Within HSE, the complex formed by Sr replacing Hf and Y replacing Hf in ordered Hf0.5Zr0.5O2 (Pc, #7) (polar orthorhombic phase, Hf and Zr in alternate (001) planes, charge 0, spin 1/2, about C1 symmetry, nucleus: Zr with 7 O at 2.06 to 2.23 Å, 2.13 Å from the atom with the most spin) (remark: a lower, rearranged state exists; the isotropic part is numerically unsure by about 3 MHz; the isotropic part lacks core polarization) is found to have a smallest-magnitude principal value of the ⁹¹Zr hyperfine tensor of 12.5 MHz, a ⁹¹Zr hyperfine interaction tensor eigenvalue of second-largest magnitude of 13.7 MHz and an A(⁹¹Zr) principal value (largest in magnitude) of 14.2 MHz.